First-principles data

compound, symmetry, method, remark, result
ordered CdTe₀.₂₅Se₀.₇₅, Pmm2, DFT (r2SCAN), signs depend on the cell's orientation, second-harmonic coefficient (d32) -41.9 pm/V; second-harmonic coefficient (d31) 41.7 pm/V; second-harmonic coefficient (d33) -0.45 pm/V
erbium gallium sulfide Er₃GaS₆, Cmc2₁, DFT (r2SCAN), signs depend on the cell's orientation, second-harmonic coefficient (d33) -10.1 pm/V; second-harmonic coefficient (d32) 7.35 pm/V; second-harmonic coefficient (d31) 5.82 pm/V
barium tantalum niobium sulfide BaTaNbS₆, P3, DFT (r2SCAN), signs depend on the cell's orientation, second-harmonic coefficient (d11) -32.4 pm/V; second-harmonic coefficient (d33) -17.0 pm/V; second-harmonic coefficient (d31) -16.7 pm/V; second-harmonic coefficient (d22) -10.4 pm/V
ordered Cd₀.₅Zn₀.₅Te, P4̄m2, DFT (r2SCAN), signs depend on the cell's orientation, second-harmonic coefficient (d31) -60.6 pm/V
diindium trisulfide, Cm, DFT (r2SCAN), signs depend on the cell's orientation, second-harmonic coefficient (d13) -17.0 pm/V; second-harmonic coefficient (d33) -10.8 pm/V; second-harmonic coefficient (d32) -7.38 pm/V; second-harmonic coefficient (d11) 5.02 pm/V; second-harmonic coefficient (d31) 3.80 pm/V; second-harmonic coefficient (d12) -0.19 pm/V
K2PbO3, Cmc21, DFT (r2SCAN), signs depend on the cell's orientation, second-harmonic coefficient (d32) -6.60 pm/V; second-harmonic coefficient (d33) 2.70 pm/V; second-harmonic coefficient (d31) 2.36 pm/V
ZnBeO2, I-42d, DFT (r2SCAN), signs depend on the cell's orientation, second-harmonic coefficient (d14) -1.11 pm/V
LT-zirconium(IV) molybdate, -, DFT (r2SCAN), signs depend on the cell's orientation, second-harmonic coefficient (d33) -2.64 pm/V; second-harmonic coefficient (d31) -0.48 pm/V; second-harmonic coefficient (d32) -0.12 pm/V
ordered Sr₀.₂₅Ca₀.₇₅HfO₃, Pm, DFT (r2SCAN), signs depend on the cell's orientation, second-harmonic coefficient (d11) 0.40 pm/V; second-harmonic coefficient (d12) -0.17 pm/V; second-harmonic coefficient (d13) -0.13 pm/V; second-harmonic coefficient (d33) 0.09 pm/V; second-harmonic coefficient (d32) 0.08 pm/V; second-harmonic coefficient (d31) -0.01 pm/V
ordered Ba₀.₅Sr₀.₅Hf₀.₅Zr₀.₅O₃, P2₁, DFT (r2SCAN), signs depend on the cell's orientation, second-harmonic coefficient (d22) 0.20 pm/V; second-harmonic coefficient (d23) 0.18 pm/V; second-harmonic coefficient (d16) -0.08 pm/V; second-harmonic coefficient (d14) 0.00 pm/V
zinc orthosilicate phase II, -, DFT (r2SCAN), signs depend on the cell's orientation, second-harmonic coefficient (d14) 0.22 pm/V
Cu2ZnSiSe4, I-4, DFT (r2SCAN), signs depend on the cell's orientation, second-harmonic coefficient (d14) -26.1 pm/V; second-harmonic coefficient (d31) -23.2 pm/V